Pt at the Σ3 (111)[1-10] symmetric tilt grain boundary in fcc Cu, most stable site, one solute atom per 0.66 nm² by r2SCAN → r_min(Pt–Cu) measured from the solute 2.57 Å, Bader charge of the Pt solute -0.74 e, Voronoi volume of the Pt solute 12.1 Å3